Computed values

| Crystal | Space group | System | Theory | Remark | Result |
|---|---|---|---|---|---|
| As2 B4 N1 P1 | P-4m2 | - | N12-SX | - | reflectance at 589 nm 25.21 %; optical constant n at 589 nm 3.013; absorption index k at 589 nm 0.096; optical constant n at 193 nm 4.221; absorption index k at 193 nm 1.408 |
| Cu3 Li1 Te4 Zr1 | P-43m | +2.4% [001]/[110] shear strain | r²SCAN-L | - | optical transition energy (median) 3.961 eV |
| CaZrNb2O8 | I-4m2 | - | AM05 | - | mean atomic volume 13.8 Å^3/atom |
| Cd4 Mg1 Se5 | I-4 | - | r²SCAN | without LO-TO splitting | highest-frequency Γ mode without LO–TO splitting 278 cm^-1 |